Task: estimate the DFT-PBEsol result for barium-doped Hf0.25Zr0.75O2, monoclinic P21/c polymorph, 6.25% cation-site substitution, 3.12% of O sites vacant as compensation (zero external stress, random alloy modelled by one Zr23Hf7Ba2O62 SQS) (remark: not checked against measurements).
Answer: energy relative to the polar Pca21 phase -27.4 meV per formula unit

Task: estimate the rev-vdW-DF2 on r2SCAN+rVV10 geometries result for Al adatom on a free-standing 1T-SnS2 monolayer with a nearest-neighbour S divacancy across the layer, one vacancy in the top and one in the bottom face (remark: the same calculation in r2SCAN+rVV10 missed its lab check; a lower state that displaces an atom of the sheet isn't counted).
Answer: binding energy (at its deepest site, against the free atom, positive if bound) 3.28 eV